Computed values

At the HSE06 + Boltzmann transport with a constant mean free path level, YNiGe in Pnma, no. 62 (r2SCAN structure, axes b < a < c) (remark: the same calculation in r2SCAN missed its lab check) shows an apparent carrier concentration from the magnitude of the mean Hall coefficient at 295 K of 2.57 ×10²² cm⁻³ and a carrier Hall mobility normalised to a mean free path of 1 nm at 295 K of 1.53 cm² V⁻¹ s⁻¹.
At the LAK + Boltzmann transport with a constant mean free path level, Sc3RhC4 in Immm (r2SCAN structure, axes a < b < c) (remark: the same calculation in r2SCAN missed its lab check; the lattice has imaginary phonons at 295 K in one or more functionals; so anisotropic that a polycrystal's value can lie far from the mean) shows an apparent carrier concentration from the magnitude of the mean Hall coefficient at 295 K of 3.00 ×10²² cm⁻³ and a carrier Hall mobility normalised to a mean free path of 1 nm at 295 K of 1.16 cm² V⁻¹ s⁻¹.
At the r2SCAN + SOC + Boltzmann transport with a constant mean free path level, BaPdSb2 in Cmcm, no. 63 (r2SCAN structure, axes a < c < b) (remark: the same calculation in r2SCAN missed its lab check; without dispersion, so weakly bound layers or chains may lie too far apart; so anisotropic that a polycrystal's value can lie far from the mean) shows an apparent carrier concentration from the magnitude of the mean Hall coefficient at 295 K of 1.05 ×10²² cm⁻³ and a carrier Hall mobility normalised to a mean free path of 1 nm at 295 K of 1.99 cm² V⁻¹ s⁻¹.
At the r2SCAN + Boltzmann transport with a constant mean free path level, BaPtSi3 in I4mm, no. 107 (r2SCAN structure) (remark: this method missed its lab check) shows an apparent carrier concentration from the magnitude of the mean Hall coefficient at 295 K of 3.47 ×10²² cm⁻³ and a carrier Hall mobility normalised to a mean free path of 1 nm at 295 K of 1.08 cm² V⁻¹ s⁻¹.
At the LAK + Boltzmann transport with a constant mean free path level, LaZn2 in Imma, no. 74 (r2SCAN structure, axes a < c < b) (remark: the same calculation in r2SCAN missed its lab check) shows an apparent carrier concentration from the magnitude of the mean Hall coefficient at 295 K of 7.21 ×10²² cm⁻³ and a carrier Hall mobility normalised to a mean free path of 1 nm at 295 K of 0.617 cm² V⁻¹ s⁻¹.
At the LAK + Boltzmann transport with a constant mean free path level, LaTe3 in Cmcm, no. 63 (r2SCAN structure, axes a < c < b) (remark: the same calculation in r2SCAN missed its lab check; without dispersion, so weakly bound layers or chains may lie too far apart; may not be converged; so anisotropic that a polycrystal's value can lie far from the mean; numerically unsure, as it hardly conducts in one direction) shows an apparent carrier concentration from the magnitude of the mean Hall coefficient at 295 K of 1.39 ×10²² cm⁻³.
According to r2SCAN + SOC + Boltzmann transport with a constant mean free path, NbRh3 in Pm-3m, no. 221 (r2SCAN structure) (remark: the same calculation in r2SCAN missed its lab check) has an apparent carrier concentration from the magnitude of the mean Hall coefficient at 295 K of 6.47 ×10²² cm⁻³ and a carrier Hall mobility normalised to a mean free path of 1 nm at 295 K of 1.01 cm² V⁻¹ s⁻¹.
At the PBEsol + Boltzmann transport with a constant mean free path level, YPtP in P-6m2, no. 187 (r2SCAN structure) (remark: the same calculation in r2SCAN missed its lab check) shows an apparent carrier concentration from the magnitude of the mean Hall coefficient at 295 K of 2.05 ×10²² cm⁻³ and a carrier Hall mobility normalised to a mean free path of 1 nm at 295 K of 1.79 cm² V⁻¹ s⁻¹.
According to HSE06 + Boltzmann transport with a constant mean free path, CaHgPb in P6_3/mmc, no. 194 (r2SCAN structure) (remark: the same calculation in r2SCAN missed its lab check) has an apparent carrier concentration from the magnitude of the mean Hall coefficient at 295 K of 1.73 ×10²² cm⁻³ and a carrier Hall mobility normalised to a mean free path of 1 nm at 295 K of 1.63 cm² V⁻¹ s⁻¹.
According to PBEsol + Boltzmann transport with a constant mean free path, LaCuGe2 in Cmcm, no. 63 (r2SCAN structure, axes c < a < b) (remark: the same calculation in r2SCAN missed its lab check; the mean Hall coefficient's sign depends on the scattering that is assumed; so anisotropic that a polycrystal's value can lie far from the mean) has an apparent carrier concentration from the magnitude of the mean Hall coefficient at 295 K of 7.19 ×10²² cm⁻³ and a carrier Hall mobility normalised to a mean free path of 1 nm at 295 K of 0.348 cm² V⁻¹ s⁻¹.
At the HSE06 + Boltzmann transport with a constant mean free path level, antiperovskite La3InC (r2SCAN structure) (remark: the same calculation in r2SCAN missed its lab check) shows an apparent carrier concentration from the magnitude of the mean Hall coefficient at 295 K of 1.08 ×10²² cm⁻³ and a carrier Hall mobility normalised to a mean free path of 1 nm at 295 K of 1.09 cm² V⁻¹ s⁻¹.
According to HSE06 + Boltzmann transport with a constant mean free path, ZrCuGeAs in P4/nmm, no. 129 (r2SCAN structure) (remark: the same calculation in r2SCAN missed its lab check; so anisotropic that a polycrystal's value can lie far from the mean) has an apparent carrier concentration from the magnitude of the mean Hall coefficient at 295 K of 0.485 ×10²² cm⁻³ and a carrier Hall mobility normalised to a mean free path of 1 nm at 295 K of 3.35 cm² V⁻¹ s⁻¹.
According to LAK + Boltzmann transport with a constant mean free path, Pd2Ga in Pnma (r2SCAN structure, axes b < a < c) (remark: the same calculation in r2SCAN missed its lab check) has an apparent carrier concentration from the magnitude of the mean Hall coefficient at 295 K of 10.1 ×10²² cm⁻³ and a carrier Hall mobility normalised to a mean free path of 1 nm at 295 K of 0.487 cm² V⁻¹ s⁻¹.
At the LAK + Boltzmann transport with a constant mean free path level, Zr2Ag in I4/mmm, no. 139 (r2SCAN structure) (remark: the same calculation in r2SCAN missed its lab check; the mean Hall coefficient's sign depends on the scattering that is assumed) shows an apparent carrier concentration from the magnitude of the mean Hall coefficient at 295 K of 8.02 ×10²² cm⁻³ and a carrier Hall mobility normalised to a mean free path of 1 nm at 295 K of 0.429 cm² V⁻¹ s⁻¹.
According to PBEsol + Boltzmann transport with a constant mean free path, LaAg3Al2 in P6/mmm (r2SCAN structure) (remark: the same calculation in r2SCAN missed its lab check) has an apparent carrier concentration from the magnitude of the mean Hall coefficient at 295 K of 2.96 ×10²² cm⁻³ and a carrier Hall mobility normalised to a mean free path of 1 nm at 295 K of 1.47 cm² V⁻¹ s⁻¹.
At the r2SCAN + Boltzmann transport with a constant mean free path level, CsRu2As2 in I4/mmm, no. 139 (r2SCAN structure) (remark: this method missed its lab check; so anisotropic that a polycrystal's value can lie far from the mean) shows an apparent carrier concentration from the magnitude of the mean Hall coefficient at 295 K of 1.46 ×10²² cm⁻³ and a carrier Hall mobility normalised to a mean free path of 1 nm at 295 K of 1.98 cm² V⁻¹ s⁻¹.
At the PBEsol + Boltzmann transport with a constant mean free path level, PbNbS2 in P6_3/mmc, no. 194 (r2SCAN structure) (remark: the same calculation in r2SCAN missed its lab check; so anisotropic that a polycrystal's value can lie far from the mean) shows an apparent carrier concentration from the magnitude of the mean Hall coefficient at 295 K of 0.621 ×10²² cm⁻³ and a carrier Hall mobility normalised to a mean free path of 1 nm at 295 K of 4.34 cm² V⁻¹ s⁻¹.
According to HSE06 + Boltzmann transport with a constant mean free path, Ba3Pb5 in Cmcm, no. 63 (r2SCAN structure, axes b < a < c) (remark: the same calculation in r2SCAN missed its lab check) has an apparent carrier concentration from the magnitude of the mean Hall coefficient at 295 K of 3.85 ×10²² cm⁻³ and a carrier Hall mobility normalised to a mean free path of 1 nm at 295 K of 0.422 cm² V⁻¹ s⁻¹.
At the r2SCAN + SOC + Boltzmann transport with a constant mean free path level, Lu3Ni8Al in P6_3/mmc, no. 194 (r2SCAN structure) (remark: the same calculation in r2SCAN missed its lab check) shows an apparent carrier concentration from the magnitude of the mean Hall coefficient at 295 K of 1.72 ×10²² cm⁻³ and a carrier Hall mobility normalised to a mean free path of 1 nm at 295 K of 1.85 cm² V⁻¹ s⁻¹.
According to r2SCAN + Boltzmann transport with a constant mean free path, Mo3S3Br in R-3, no. 148 (r2SCAN structure) (remark: this method missed its lab check; the bands' parts of the mean Hall coefficient nearly cancel, so unequal scattering could change even its sign) has an apparent carrier concentration from the magnitude of the mean Hall coefficient at 295 K of 4.42 ×10²² cm⁻³ and a carrier Hall mobility normalised to a mean free path of 1 nm at 295 K of 0.379 cm² V⁻¹ s⁻¹.
At the LAK + Boltzmann transport with a constant mean free path level, B2 ScAg (r2SCAN structure) (remark: the same calculation in r2SCAN missed its lab check) shows an apparent carrier concentration from the magnitude of the mean Hall coefficient at 295 K of 11.3 ×10²² cm⁻³ and a carrier Hall mobility normalised to a mean free path of 1 nm at 295 K of 0.578 cm² V⁻¹ s⁻¹.
According to LAK + Boltzmann transport with a constant mean free path, BaIr2In9 in P6/mmm (r2SCAN structure) (remark: the same calculation in r2SCAN missed its lab check) has an apparent carrier concentration from the magnitude of the mean Hall coefficient at 295 K of 0.499 ×10²² cm⁻³ and a carrier Hall mobility normalised to a mean free path of 1 nm at 295 K of 2.92 cm² V⁻¹ s⁻¹.
According to HSE06 + Boltzmann transport with a constant mean free path, La2MgNi2 in P4/mbm, no. 127 (r2SCAN structure) (remark: the same calculation in r2SCAN missed its lab check) has an apparent carrier concentration from the magnitude of the mean Hall coefficient at 295 K of 6.36 ×10²² cm⁻³ and a carrier Hall mobility normalised to a mean free path of 1 nm at 295 K of 0.533 cm² V⁻¹ s⁻¹.
At the r2SCAN + SOC + Boltzmann transport with a constant mean free path level, RbC8 in Fddd, no. 70 (r2SCAN structure, axes a < b < c) (remark: the same calculation in r2SCAN missed its lab check; so anisotropic that a polycrystal's value can lie far from the mean) shows an apparent carrier concentration from the magnitude of the mean Hall coefficient at 295 K of 1.56 ×10²² cm⁻³ and a carrier Hall mobility normalised to a mean free path of 1 nm at 295 K of 1.82 cm² V⁻¹ s⁻¹.
At the LAK + Boltzmann transport with a constant mean free path level, BaBi3 in Pm-3m, no. 221 (r2SCAN structure) (remark: the same calculation in r2SCAN missed its lab check; without dispersion, so weakly bound layers or chains may lie too far apart; the lattice has imaginary phonons at 295 K in one or more functionals) shows an apparent carrier concentration from the magnitude of the mean Hall coefficient at 295 K of 4.62 ×10²² cm⁻³ and a carrier Hall mobility normalised to a mean free path of 1 nm at 295 K of 1.01 cm² V⁻¹ s⁻¹.
At the r2SCAN + Boltzmann transport with a constant mean free path level, Ti5Ge3 in P6_3/mcm, no. 193 (r2SCAN structure) (remark: this method missed its lab check; the bands' parts of the mean Hall coefficient nearly cancel, so unequal scattering could change even its sign) shows an apparent carrier concentration from the magnitude of the mean Hall coefficient at 295 K of 5.46 ×10²² cm⁻³ and a carrier Hall mobility normalised to a mean free path of 1 nm at 295 K of 0.487 cm² V⁻¹ s⁻¹.
At the r2SCAN + Boltzmann transport with a constant mean free path level, LaNi in Cmcm (r2SCAN structure, axes a < c < b) (remark: this method missed its lab check; so anisotropic that a polycrystal's value can lie far from the mean) shows an apparent carrier concentration from the magnitude of the mean Hall coefficient at 295 K of 6.46 ×10²² cm⁻³ and a carrier Hall mobility normalised to a mean free path of 1 nm at 295 K of 0.822 cm² V⁻¹ s⁻¹.
At the LAK + Boltzmann transport with a constant mean free path level, L12 Pt3Ag (r2SCAN structure) (remark: the same calculation in r2SCAN missed its lab check) shows an apparent carrier concentration from the magnitude of the mean Hall coefficient at 295 K of 7.60 ×10²² cm⁻³ and a carrier Hall mobility normalised to a mean free path of 1 nm at 295 K of 1.15 cm² V⁻¹ s⁻¹.
At the LAK + Boltzmann transport with a constant mean free path level, half-Heusler MgCuSn (r2SCAN structure) (remark: the same calculation in r2SCAN missed its lab check) shows an apparent carrier concentration from the magnitude of the mean Hall coefficient at 295 K of 3.18 ×10²² cm⁻³ and a carrier Hall mobility normalised to a mean free path of 1 nm at 295 K of 1.83 cm² V⁻¹ s⁻¹.
At the r2SCAN + Boltzmann transport with a constant mean free path level, Zr5Sb3S in P63/mcm (r2SCAN structure) (remark: this method missed its lab check; so anisotropic that a polycrystal's value can lie far from the mean) shows an apparent carrier concentration from the magnitude of the mean Hall coefficient at 295 K of 0.896 ×10²² cm⁻³ and a carrier Hall mobility normalised to a mean free path of 1 nm at 295 K of 2.93 cm² V⁻¹ s⁻¹.
At the r2SCAN + SOC + Boltzmann transport with a constant mean free path level, HgPt2Se3 in P-3m1 (r2SCAN structure) (remark: the same calculation in r2SCAN missed its lab check) shows an apparent carrier concentration from the magnitude of the mean Hall coefficient at 295 K of 0.239 ×10²² cm⁻³ and a carrier Hall mobility normalised to a mean free path of 1 nm at 295 K of 3.08 cm² V⁻¹ s⁻¹.
At the r2SCAN + SOC + Boltzmann transport with a constant mean free path level, In3S4 in Fd-3m, no. 227 (r2SCAN structure) (remark: the same calculation in r2SCAN missed its lab check) shows an apparent carrier concentration from the magnitude of the mean Hall coefficient at 295 K of 0.697 ×10²² cm⁻³ and a carrier Hall mobility normalised to a mean free path of 1 nm at 295 K of 3.76 cm² V⁻¹ s⁻¹.